Simulation summary

Within RPBE ΔSCF on r²SCAN+rVV10 geometries, a surface Mo atom (bonded to 10 Mo, and to C of the adsorbate; level with the adsorbate-free surface's top heavy atom; one of 2 alike) beside intact adsorbed thiophene on bare Mo(110) (coverage 0.89 per nm²) (remark: its lab check passed, but had no case like this; at best metastable, as a reacted form is lower) is found to have a binding energy of the Mo 3d5/2 photoemission line (zero at the Fermi level, calibrated using one measured line) of 227.72 eV and a binding energy offset of the molybdenum 3d5/2 photoemission peak from the substrate's own peak of -0.17 eV.